Computed values

SnBi₄Te₇ (space group P3̄m1), +1.5% biaxial strain in (0001), no Poisson relaxation by HSE06@PBE (remark: doubtful: the step to a band edge, which was taken from another method's bands, may not hold here) => computed direct band gap 0.549 eV